Computed values

We ran PBEsol+DMFT on an Ag3Co4Ir(11-20) slab in P3m1, No. 156 (4.0 Å thick) and found that its maximum long-time d-shell magnetic moment in the paramagnetic phase is 1.657 μB, its max. instantaneous d moment is 1.903 μB and its mass enhancement m*/m is 4.997.
When a NiPt3Co4(010) slab in Immm, No. 71 (3.7 Å thick) is calculated with PBEsol+DMFT, the maximum long-time d-shell magnetic moment in the paramagnetic phase is 1.699 μB, the max. instantaneous d moment is 1.929 μB and the mass enhancement m*/m is 4.619.